Calculated properties

LAK gives NaTi2O4 (space group #44) (remark: doubtful: it includes the strain energy of another functional's geometry) a ΔE relative to Pnma of 127.2 meV atom⁻¹.
HSE06+D3(BJ) predicts that oxygen difluoride (space group #136) (remark: doubtful: it includes the strain energy of another functional's geometry) has a ΔE relative to Pnma of 872.0 meV atom⁻¹.
DFT-PBEsol predicts that cubic calcium titanate has a ΔE relative to Pnma of 67.67 meV atom⁻¹.
vdW-DF-cx gives NbNiSi (space group #44) (remark: doubtful: it includes the strain energy of another functional's geometry) a ΔE relative to Pnma of 74.25 meV atom⁻¹.
WC gives TaPtSi (space group F-43m) (remark: doubtful: it includes the strain energy of another functional's geometry) a ΔE relative to Pnma of 415.8 meV atom⁻¹.
revTPSS gives ZrAuSn (space group #187) (remark: doubtful: it includes the strain energy of another functional's geometry) a ΔE relative to Pnma of 18.86 meV atom⁻¹.
r2SCAN+SOC predicts that LuFeSi (space group #189) (remark: doubtful: it includes the strain energy of another functional's geometry) has a ΔE relative to Pnma of -40.46 meV atom⁻¹.
DFT (LDA) predicts that LiVPO5 (space group #12) (remark: doubtful: it includes the strain energy of another functional's geometry) has a ΔE relative to Pnma of 106.4 meV atom⁻¹.
AM05 predicts that B2 iron monoaluminide (remark: doubtful: it includes the strain energy of another functional's geometry) has a ΔE relative to Pnma of -96.36 meV atom⁻¹.
rSCAN predicts that hafnium monosilicide (space group #194) (remark: doubtful: it includes the strain energy of another functional's geometry) has a ΔE relative to Pnma of 641.8 meV atom⁻¹.
vdW-DF3-opt1 gives PtPdSi (space group #216) (remark: doubtful: it includes the strain energy of another functional's geometry) a ΔE relative to Pnma of 49.57 meV atom⁻¹.
DFT-PBEsol predicts that MoCoSi (space group #216) has a ΔE relative to Pnma of 302.8 meV atom⁻¹, a Poisson's ratio νH in the Hill approximation of 0.323, a polycrystalline longitudinal sound velocity of 6.830 km/s, a transverse elastic wave velocity in the polycrystal of 3.495 km/s and a θD from elastic constants of 486.0 K.
rev-vdW-DF2 gives HgO (space group P63mc) (remark: doubtful) a ΔE relative to Pnma of 122.5 meV atom⁻¹.
LAK gives TlPbBr3 (space group #167) (remark: doubtful: it includes the strain energy of another functional's geometry) a ΔE relative to Pnma of 41.66 meV atom⁻¹.
N12-SX predicts that BaAu (space group #221) (remark: doubtful: it includes the strain energy of another functional's geometry) has a ΔE relative to Pnma of 32.09 meV atom⁻¹.
LDA (VWN) predicts that TaCoSi (space group #63) (remark: doubtful: it includes the strain energy of another functional's geometry) has a ΔE relative to Pnma of 84.81 meV atom⁻¹.
SCAN+rVV10 predicts that carbon dioxide (space group #62) (relaxed from Pna2_1) has a ΔE relative to Pnma of 0.00 meV atom⁻¹.
BEEF-vdW predicts that VNiGe (space group #189) (remark: doubtful: it includes the strain energy of another functional's geometry) has a ΔE relative to Pnma of 13.46 meV atom⁻¹.
DFT-r2SCAN predicts that bismuth (space group #194) (remark: doubtful: it includes the strain energy of another functional's geometry) has a ΔE relative to Pnma of 168.2 meV atom⁻¹.
vdW-DF-cx predicts that VS (space group F-43m) (remark: doubtful: it includes the strain energy of another functional's geometry) has a ΔE relative to Pnma of 468.0 meV atom⁻¹.
LAK predicts that stannous chloride (space group #225) (remark: doubtful: it includes the strain energy of another functional's geometry) has a ΔE relative to Pnma of 67.97 meV atom⁻¹.
DFT (LDA) predicts that TiPdGe (space group P-6m2) (remark: doubtful: it includes the strain energy of another functional's geometry) has a ΔE relative to Pnma of 75.80 meV atom⁻¹.
PET-OMAD-S (machine-learned potential) gives IrGe (space group #186) a ΔE relative to Pnma of 655.3 meV atom⁻¹.
r2SCAN+rVV10 gives tin(II) bromide (space group #164) a ΔE relative to Pnma of 50.29 meV atom⁻¹.
PET-OMAD-S (machine-learned potential) predicts that zirconium monogermanide (space group #216) has a ΔE relative to Pnma of 1200 meV atom⁻¹.
DFT-HSE06 gives carbon diselenide (space group #164) (remark: doubtful: it includes the strain energy of another functional's geometry) a ΔE relative to Pnma of 884.8 meV atom⁻¹.
MACE-MPA-0 (machine-learned potential) gives tungsten phosphide (space group #194) a ΔE relative to Pnma of 671.1 meV atom⁻¹.
rSCAN predicts that TaCo (space group #166) (remark: doubtful: it includes the strain energy of another functional's geometry) has a ΔE relative to Pnma of 395.7 meV atom⁻¹.
TPSS gives cesium lead bromide (space group #167) (remark: doubtful: it includes the strain energy of another functional's geometry) a ΔE relative to Pnma of -2.16 meV atom⁻¹.
DFT-HSE06 gives TaNiGe (space group Imm2) (remark: doubtful: it includes the strain energy of another functional's geometry) a ΔE relative to Pnma of 83.71 meV atom⁻¹.